Calculated properties

formula; space group; case; theory; remark; engineering strain corresponding to the ideal tensile strength [%]
cubic sodium chloride (NaCl); Fm3̄m; under uniaxial tension along [111], all other stress components relaxed; r2SCAN; "not checked against measurements; in r2SCAN an instability sets in before the peak"; 52.5
cubic CuZn intermetallic; Pm3̄m; under uniaxial tension along [100], all other stress components relaxed; r2SCAN; "not checked against measurements; so low a stress is rough, and there may be a later peak"; 3.8
SiC; F-43m; in tension along [211], other stresses relaxed; PBEsol; not checked against measurements; 17.5
cubic barium fluoride (BaF₂); Fm3̄m; fluorite lattice, pulled along [111], free to deform laterally and in shear; RPBE; not checked against measurements; 12.5
orthorhombic titanium silicide (TiSi₂); Cmcm; C49 structure with a < c < b, stretched along [001] under uniaxial stress; r2SCAN; "not checked against measurements; in r2SCAN an instability sets in before the peak"; 20
hexagonal indium phosphide (InP); P6₃mc; wurtzite, uniaxial tension along [21̄1̄0], all other stress components relaxed; r2SCAN; not checked against measurements; 25